DFT results

## bare Mo(110) versus amorphous Si3N4 with 4.3 NH2 and 4.3 NH per nm², initial uptake of bis(acetylacetonato)dioxomolybdenum after the inhibitor acetic acid (100 Pa; a layer with a one-molecule gap in each cell wherever it stays), precursor at 10 Pa
transition-state theory on r2SCAN+rVV10 (no better than guessing on published processes) results
remark: this method missed its lab check on sticking probabilities; first steps on ideal surfaces, not a film's selectivity; one patch of a glass that a learned potential made; the slab has a lower form; this approach missed its lab check on selectivity; uptake on Si3N4 may be too low
decadic logarithm of the uptake rate ratio r(Mo(110))/r(Si3N4) at 150 °C: 11.9